DFT results

| Formula | Space group | System | Functional | Remark | DOS within ~0.2 eV of EF [states/eV per atom] |
|---|---|---|---|---|---|
| orthorhombic Ca2MgPdZn (100) surface | Imm2 | 8.7 Å film | DFT-PBEsol | - | 0.648 |
| rhombohedral Ca2N (11-20) surface | R-3m | 9.0 Å film | DFT-r2SCAN | - | 0.285 |
| TiW | Cmmm | (010) surface, 6.8 Å film | DFT-PBEsol | - | 1.591 |
| orthorhombic TiTa2Si6 (001) surface | C222 | 6.6 Å film | WC | - | 0.969 |
| rhombohedral LiOsO3 (11-20) surface | R-3c | 5.1 Å film | DFT-PBE | - | 0.633 |
| monoclinic Al2Cu (001) surface | C2/m | 18.0 Å film | DFT-PBE | - | 0.353 |
| Pt4InSb | C2/m | (010) surface, 4.0 Å film | DFT-PBE | - | 0.526 |
| NbMoSe4 | Pmmn | sheet, 2 layers | PBE+D3(BJ) | - | 0.636 |
| gamma-TiCu (100) surface | - | 9.4 Å film | DFT-PBE | - | 0.868 |
| AuAg | - | (11-20)-oriented film, about 9 Å thick ({110} on the underlying cubic axes) | DFT-PBE | - | 0.340 |
| orthorhombic ZrTi2O (100) surface | Cmmm | 4.7 Å film | DFT-PBE | - | 1.344 |
| cubic PtAg3 (111) surface | Pm-3m | 4.6 Å film | DFT-PBEsol | doubtful | 0.369 |